Computed values

r²SCAN predicts that the 24 In atoms in a-InGaZnO4 at a low density of 4.75 g/cm³ (defect-free, quenched sample 5) (remark: such values missed their lab check, which had only other elements; a learned potential made the glass) has a site-averaged absolute value of C_Q for ¹¹⁵In (all In sites) of 232 MHz, a mean absolute value of C_Q (e²qQ/h) for ¹¹⁵In in the 21 InO5 polyhedra of 232 MHz and a mean absolute value of C_Q (e²qQ/h) for ¹¹⁵In in the 3 InO6 polyhedra of 237 MHz.